First-principles data

Task: estimate the PBEsol result for Au4 Ca5 Cd1 (space group P4/mmm).
Answer: formation energy from the elements -0.67 eV per atom

Task: estimate the PBEsol result for Mn3 Pt12 Sc1 (space group P4/mmm).
Answer: formation energy from the elements -0.50 eV per atom

Q: What does PBEsol give for Ca2 F8 Ge1 (space group C2/m)?
A: The formation energy from the elements is -3.28 eV per atom.

Task: estimate the PET-OMat-S (machine-learned potential) result for Ir2NiCu5 (space group C2/m).
Answer: formation energy from the elements 0.13 eV per atom

Q: What does SevenNet-l3i5 (machine-learned potential) give for Ca1 O6 Se1 Sn1 (space group P312)?
A: The formation energy from the elements is -1.55 eV per atom.

Q: What does r2SCAN+SOC give for MgTiRh4Zn2 (space group I-4m2) (remark: doubtful: it includes the strain energy of another functional's geometry)?
A: The formation energy from the elements is -0.67 eV per atom.

Q: What does PET-OMat-S (machine-learned potential) give for ordered GeS0.4Se0.2Te0.4 (space group C2/m)?
A: The formation energy from the elements is -0.12 eV per atom.

Q: What does PBEsol give for F6 In2 Sn1 (space group C2/m)?
A: The formation energy from the elements is -2.14 eV per atom.

Q: What does r2SCAN+D3(BJ) give for C14H4Cl6N4 (space group P-1)?
A: The formation energy from the elements is -0.05 eV per atom.

Task: estimate the PET-MAD-S 1.6 (machine-learned potential) result for Li2HgSnS2Te2 (space group C2).
Answer: formation energy from the elements -0.73 eV per atom

Q: What does rMS-RPBEl give for Br1 Ni1 Te1 (space group C2/m) (remark: doubtful: it includes the strain energy of another functional's geometry)?
A: The formation energy from the elements is -0.17 eV per atom.

Q: What does PET-OMAD-S+D3(BJ) (machine-learned potential) give for Be3 S1 Te3 Zn1 (space group Imm2) (Cm site ordering, fraction of unlike pairs = 42%)?
A: The formation energy from the elements is -0.42 eV per atom.

Task: estimate the LDA result for Cu1 Mn1 Si4 Y2 (space group Amm2) (remark: doubtful: it includes the strain energy of another functional's geometry).
Answer: formation energy from the elements -0.62 eV per atom

Task: estimate the r2SCAN+rVV10 result for Co3 Fe1 Ni6 Ru4 (space group Pm).
Answer: formation energy from the elements 0.16 eV per atom

Q: What does r²SCAN give for Ru7 Ti1 (space group Fm-3m)?
A: The formation energy from the elements is -0.07 eV per atom.

Task: estimate the LDA result for Ag1 Au1 Ta6 (space group Pm-3) (remark: doubtful: it includes the strain energy of another functional's geometry).
Answer: formation energy from the elements 0.08 eV per atom

Q: What does PBEsol give for F6 Fe1 Nb1 (space group Fm-3m)?
A: The formation energy from the elements is -2.58 eV per atom.

Q: What does PBEsol give for Fe5 Mn1 Pt6 (space group Immm) (remark: not the ground state)?
A: The formation energy from the elements is -0.20 eV per atom.

Q: What does TM give for Ca1 P2 Rh1 Ti1 (space group I-4m2) (remark: doubtful: it includes the strain energy of another functional's geometry)?
A: The formation energy from the elements is -1.02 eV per atom.

Q: What does PBEsol give for Li1 Mg1 Pt3 Si1 (space group R3m)?
A: The formation energy from the elements is -0.78 eV per atom.

Task: estimate the PBEsol result for Mo4Co3Pt3 (space group P3m1).
Answer: formation energy from the elements 0.08 eV per atom

Q: What does r²SCAN give for Ag2 Cd1 Se2 Sn1 Te2 (space group Aem2)?
A: The formation energy from the elements is -0.26 eV per atom.

Task: estimate the HSE06 result for Au1 Cs4 O2 Rb1 Se1 (space group P4/mmm).
Answer: formation energy from the elements -1.04 eV per atom

Task: estimate the MACE-MPA-0 (machine-learned potential) result for SrCa2Te3 (space group C2/c).
Answer: formation energy from the elements -1.70 eV per atom

Q: What does AM05 give for Cd1 In7 (space group Fm-3m) (remark: doubtful: it includes the strain energy of another functional's geometry)?
A: The formation energy from the elements is 0.01 eV per atom.

Task: estimate the PET-MAD-S 1.6 (machine-learned potential) result for Hf2NbB6 (space group P6/mmm).
Answer: formation energy from the elements -1.01 eV per atom

Q: What does SCAN give for rubidium(I) oxide (space group I41/amd) (remark: doubtful: it includes the strain energy of another functional's geometry)?
A: The formation energy from the elements is -0.91 eV per atom.
In the lab, Rb2O (Fm-3m) shows a formation enthalpy of -78.9 kcal/mol (marked doubtful in source).

Q: What does PET-OMat-S (machine-learned potential) give for Ag2 Li1 Se4 Ta1 (space group P-42m)?
A: The formation energy from the elements is -0.66 eV per atom.

Q: What does MACE-MPA-0 (machine-learned potential) give for As1 B2 In2 P1 Sb2 (space group Amm2)?
A: The formation energy from the elements is 0.14 eV per atom.

Q: What does BEEF-vdW give for Fe4Co3Pd (space group I4/mmm) (remark: doubtful: it includes the strain energy of another functional's geometry)?
A: The formation energy from the elements is 0.02 eV per atom.

Q: What does PBEsol give for Mg4ZnS5 (space group R3m)?
A: The formation energy from the elements is -1.28 eV per atom.

Task: estimate the optB88-vdW result for Sb1 Zr5 (space group Cmmm) (remark: doubtful: it includes the strain energy of another functional's geometry).
Answer: formation energy from the elements -0.25 eV per atom